{"formula": "Cu2InN", "sg": "R-3m", "xc": "SevenNet-l3i5 (machine-learned potential)", "elastic modulus C44 [GPa]": 17.75, "ν_VRH": 0.432, "polycrystalline longitudinal sound velocity [km s⁻¹]": 3.886, "speed of sound (shear waves, polycrystal) [km s⁻¹]": 1.348, "ΘD (elastic) [K]": 190.8}